Calculated properties

formula, symmetry, theory, result
CuNbGeSi, "P4/nmm, No. 129", r2SCAN, partial DOS of Nb 4d states at EF per eV and Nb atom 0.60; partial DOS of Cu 3d states at EF per eV and Cu atom 0.043; partial DOS of Ge 4s states at EF per eV and Ge atom 0.057; partial DOS of Ge 4p states at EF per eV and Ge atom 0.069; partial DOS of Si 3p states at EF per eV and Si atom 0.086
IrScSrO6, "P312, No. 149", r2SCAN, partial DOS of Sr 4d states at EF per eV and Sr atom 0.067; partial DOS of Sc 3d states at EF per eV and Sc atom 0.063; partial DOS of Ir 5d states at EF per eV and Ir atom 1.55; partial DOS of O 2p states at EF per eV and O atom 0.47
Be9Nb2Hf, "R-3m, No. 166", r2SCAN, partial DOS of Hf 5d states at EF per eV and Hf atom 0.65; partial DOS of Nb 4d states at EF per eV and Nb atom 0.76
Mn4Nb3Ti, "P4/mmm, No. 123", r2SCAN, partial DOS of Ti 3d states at EF per eV and Ti atom 0.18; partial DOS of Nb 4d states at EF per eV and Nb atom 0.16; partial DOS of Mn 3d states at EF per eV and Mn atom 0.63
Al8MoZr3, "R3m, No. 160", r2SCAN, partial DOS of Zr 4d states at EF per eV and Zr atom 0.71; partial DOS of Mo 4d states at EF per eV and Mo atom 0.97; partial DOS of Al 3p states at EF per eV and Al atom 0.10
CrPdTe6, "P-1, No. 2", r2SCAN+rVV10, partial DOS of Pd 4d states at EF per eV and Pd atom 0.33; partial DOS of Cr 3d states at EF per eV and Cr atom 0.44; partial DOS of Te 5s states at EF per eV and Te atom 0.020; partial DOS of Te 5p states at EF per eV and Te atom 0.35
Sc2Y2La, "P4/mbm, No. 127", r2SCAN, partial DOS of La 5d states at EF per eV and La atom 0.74; partial DOS of La 4f states at EF per eV and La atom 0.13; partial DOS of Y 4d states at EF per eV and Y atom 0.88; partial DOS of Sc 3d states at EF per eV and Sc atom 1.03
Y4CON2, "I4/mmm, No. 139", r2SCAN, partial DOS of Y 4d states at EF per eV and Y atom 0.030; partial DOS of C 2p states at EF per eV and C atom 0.051; partial DOS of O 2p states at EF per eV and O atom 0.002; partial DOS of N 2p states at EF per eV and N atom 0.004
Ga2AuCu6, "Immm, No. 71", r2SCAN, partial DOS of Cu 3d states at EF per eV and Cu atom 0.099; partial DOS of Au 5d states at EF per eV and Au atom 0.087; partial DOS of Ga 4s states at EF per eV and Ga atom 0.097; partial DOS of Ga 4p states at EF per eV and Ga atom 0.49
FeMnNbTa, "F-43m, No. 216", r2SCAN, partial DOS of Ta 5d states at EF per eV and Ta atom 0.42; partial DOS of Nb 4d states at EF per eV and Nb atom 0.49; partial DOS of Mn 3d states at EF per eV and Mn atom 0.46; partial DOS of Fe 3d states at EF per eV and Fe atom 0.51
Sn2PdSrSi, "I4mm, No. 107", r2SCAN, partial DOS of Sr 4d states at EF per eV and Sr atom 0.19; partial DOS of Pd 4d states at EF per eV and Pd atom 0.16; partial DOS of Sn 5s states at EF per eV and Sn atom 0.052; partial DOS of Sn 5p states at EF per eV and Sn atom 0.30; partial DOS of Si 3p states at EF per eV and Si atom 0.36
Na2Cu2MnTe4, C2/m, r2SCAN, partial DOS of Cu 3d states at EF per eV and Cu atom 0.30; partial DOS of Mn 3d states at EF per eV and Mn atom 0.25; partial DOS of Te 5s states at EF per eV and Te atom 0.008; partial DOS of Te 5p states at EF per eV and Te atom 0.73
Ag4BiP10, R3m, r2SCAN, partial DOS of Ag 4d states at EF per eV and Ag atom 0.024; partial DOS of Bi 6s states at EF per eV and Bi atom 0.083; partial DOS of Bi 6p states at EF per eV and Bi atom 0.72; partial DOS of P 3p states at EF per eV and P atom 0.095
Zr4N5, I4/m, r2SCAN, partial DOS of Zr 4d states at EF per eV and Zr atom 0.32; partial DOS of N 2p states at EF per eV and N atom 0.077
Hf2In2C, R-3m, r2SCAN, partial DOS of Hf 5d states at EF per eV and Hf atom 0.44; partial DOS of In 5s states at EF per eV and In atom 0.038; partial DOS of In 5p states at EF per eV and In atom 0.29; partial DOS of C 2p states at EF per eV and C atom 0.057
Os2U, "Fd-3m, No. 227", r2SCAN, partial DOS of U 6d states at EF per eV and U atom 0.43; partial DOS of U 5f states at EF per eV and U atom 1.78; partial DOS of Os 5d states at EF per eV and Os atom 0.70
WTi, "P2_1/m, No. 11", r2SCAN, partial DOS of Ti 3d states at EF per eV and Ti atom 1.48; partial DOS of W 5d states at EF per eV and W atom 0.81
Sn5Ni5TaTi4, "R3m, No. 160", r2SCAN, partial DOS of Ti 3d states at EF per eV and Ti atom 0.45; partial DOS of Ta 5d states at EF per eV and Ta atom 0.71; partial DOS of Ni 3d states at EF per eV and Ni atom 0.25; partial DOS of Sn 5s states at EF per eV and Sn atom 0.003; partial DOS of Sn 5p states at EF per eV and Sn atom 0.10
MnAg2Se3, "C2/c, No. 15", r2SCAN, partial DOS of Ag 4d states at EF per eV and Ag atom 0.16; partial DOS of Mn 3d states at EF per eV and Mn atom 0.28; partial DOS of Se 4p states at EF per eV and Se atom 0.52
InAsTe3, "P2_1/m, No. 11", r2SCAN+rVV10, partial DOS of In 5s states at EF per eV and In atom 0.001; partial DOS of In 5p states at EF per eV and In atom 0.001; partial DOS of As 4s states at EF per eV and As atom 0.008; partial DOS of As 4p states at EF per eV and As atom 0.005; partial DOS of Te 5s states at EF per eV and Te atom 0.00; partial DOS of Te 5p states at EF per eV and Te atom 0.034
CuNi2Sr, "R-3m, No. 166", r2SCAN, partial DOS of Sr 4d states at EF per eV and Sr atom 0.20; partial DOS of Ni 3d states at EF per eV and Ni atom 1.01; partial DOS of Cu 3d states at EF per eV and Cu atom 0.18
AlZn3La2, "Imm2, No. 44", r2SCAN, partial DOS of La 5d states at EF per eV and La atom 1.45; partial DOS of La 4f states at EF per eV and La atom 0.10; partial DOS of Zn 3d states at EF per eV and Zn atom 0.015; partial DOS of Al 3p states at EF per eV and Al atom 0.68
Sn4Pb3S8, "C2/m, No. 12", r2SCAN+rVV10, partial DOS of Pb 6s states at EF per eV and Pb atom 0.00; partial DOS of Pb 6p states at EF per eV and Pb atom 0.001; partial DOS of Sn 5s states at EF per eV and Sn atom 0.023; partial DOS of Sn 5p states at EF per eV and Sn atom 0.004; partial DOS of S 3p states at EF per eV and S atom 0.017
Ni7Er3B2, "P6_3/mmc, No. 194", r2SCAN, partial DOS of Er 5d states at EF per eV and Er atom 0.42; partial DOS of Ni 3d states at EF per eV and Ni atom 0.41; partial DOS of B 2p states at EF per eV and B atom 0.29
Au3PtBa7, "Cm, No. 8", r2SCAN, partial DOS of Ba 5d states at EF per eV and Ba atom 0.84; partial DOS of Pt 5d states at EF per eV and Pt atom 0.081; partial DOS of Au 5d states at EF per eV and Au atom 0.033
BiInCa4, "P4/mmm, No. 123", r2SCAN, partial DOS of Ca 3d states at EF per eV and Ca atom 0.047; partial DOS of In 5s states at EF per eV and In atom 0.002; partial DOS of In 5p states at EF per eV and In atom 0.19; partial DOS of Bi 6s states at EF per eV and Bi atom 0.001; partial DOS of Bi 6p states at EF per eV and Bi atom 0.002
Ga3Co2Hf, "P6/mmm, No. 191", r2SCAN, partial DOS of Hf 5d states at EF per eV and Hf atom 0.30; partial DOS of Co 3d states at EF per eV and Co atom 0.65; partial DOS of Ga 4s states at EF per eV and Ga atom 0.002; partial DOS of Ga 4p states at EF per eV and Ga atom 0.12
La3GeS2, "P-3m1, No. 164", r2SCAN+rVV10, partial DOS of La 5d states at EF per eV and La atom 0.51; partial DOS of La 4f states at EF per eV and La atom 0.11; partial DOS of Ge 4s states at EF per eV and Ge atom 0.002; partial DOS of Ge 4p states at EF per eV and Ge atom 0.27; partial DOS of S 3p states at EF per eV and S atom 0.070
InAu2La8, "C2/m, No. 12", r2SCAN, partial DOS of La 5d states at EF per eV and La atom 1.08; partial DOS of La 4f states at EF per eV and La atom 0.12; partial DOS of Au 5d states at EF per eV and Au atom 0.092; partial DOS of In 5s states at EF per eV and In atom 0.031; partial DOS of In 5p states at EF per eV and In atom 0.47
Ru4HfY3, "P4/mmm, No. 123", r2SCAN, partial DOS of Y 4d states at EF per eV and Y atom 0.39; partial DOS of Hf 5d states at EF per eV and Hf atom 0.35; partial DOS of Ru 4d states at EF per eV and Ru atom 0.41
AlTa4Ge, "P4/mcc, No. 124", r2SCAN, partial DOS of Ta 5d states at EF per eV and Ta atom 0.67; partial DOS of Al 3p states at EF per eV and Al atom 0.059; partial DOS of Ge 4s states at EF per eV and Ge atom 0.011; partial DOS of Ge 4p states at EF per eV and Ge atom 0.051
W4HfSc, "F-43m, No. 216", r2SCAN, partial DOS of Sc 3d states at EF per eV and Sc atom 0.66; partial DOS of Hf 5d states at EF per eV and Hf atom 0.93; partial DOS of W 5d states at EF per eV and W atom 0.37